Formula & System & Theory & Remark & Result \\
\hline
amorphous Ga2O3 & O atom (bonded to 4 Ga at 1.83 to 2.31 Å), defect-free, quenched sample 5 & HSE06 on r²SCAN geometries & such values missed their lab check; a learned potential made the glass & ¹⁷O NMR quadrupolar coupling parameter C_Q -3.41 MHz \\
amorphous InGaZnO_x (In/Ga/Zn molar ratio 2/3/1) & 12 non-hydroxyl O atoms (those within 4 Å of the defect) at interstitial H (charge +1; as a hydroxyl; nearest metals Ga at 2.5 Å, In at 2.6 Å, In at 2.8 Å, In at 2.8 Å and In at 3.1 Å) & r²SCAN & not checked against measurements; a learned potential made the glass; without the cell's charged background, about 0.2 eV higher per unit of positive charge & average initial-state O 1s core-level binding energy shift relative to the same atoms in the defect-free structure 0.03 eV \\
α-cristobalite SiO$_2$(101) surface with 4.9 single silanol groups per nm² & band of the Si-O stretch of OH bonded to Si (mixed with the bend of OH bonded to Si; motion of the slab's own bonds; the lower in wavenumber of 2 such; one mode per cell) at the reacting site after the step O-HfCl3* + H2O2 → O-HfCl2(OOH)* + HCl (earlier: HfCl4 binds at O-H and loses Cl as HCl), simulation cell of 1.6 nm² & rev-vdW-DF2 & not checked against measurements; the product may have lower forms & surface-normal component of the infrared intensity per cell 89 km/mol \\
bare (0001)-oriented Ru & gain peak (mostly the C-H stretch of CH3 bonded to Ru and Si; the higher in wavenumber of 2 such) in the infrared difference spectrum (after less before, reacting groups only, field normal to the surface, 20 cm-1 line width) of the step SiHMe3 → SiMe3* + H*, simulation cell of 1.0 nm² & r²SCAN+rVV10 & such values missed their lab check in r2SCAN+rVV10; the product may have lower forms & harm. freq. 3021 cm⁻¹ \\